Computed values

Crystal, Symmetry, Functional, Result
Bi2ZnF12, R-3, r2SCAN+rVV10, net spin moment 0.00 μ_B/atom
FeCoB8, P2/m, r2SCAN, energy gain of the FM state over the most stable alternative spin configuration 46 meV per magnetic atom